First-principles data

We ran PET-OMat-S (machine-learned potential) on Y4ZnGe3 [P4/mmm] and found that its lowest optical phonon frequency at Γ (imaginary shown as negative) is 59.61 cm-1.
When SnI2 [P3m1] (+2.25% shear strain between [0001] and [1-100]) is calculated with rVV10, the lowest optical phonon frequency at Γ (imaginary shown as negative) is 14.88 cm-1.